DFT results

PET-OMat-S (machine-learned potential) gives orthorhombic lutetium monosilicide (Cmcm) a lowest q = 0 optical phonon frequency ν_opt (minus sign if imaginary) of 107.7 cm⁻¹. PET-OMat-S (machine-learned potential) gives a sheet of NbWS4 (-1.5% biaxial strain in its plane) a lowest q = 0 optical phonon frequency ν_opt (minus sign if imaginary) of 130.7 cm⁻¹.